Calculated properties

crystal, space group, method, elastic modulus C11 [GPa], elastic modulus C12 [GPa], elastic modulus C44 [GPa]
MgScIrPb, "F-43m, No. 216", MACE-MPA-0 (machine-learned potential), 89.03, 107.5, -5.89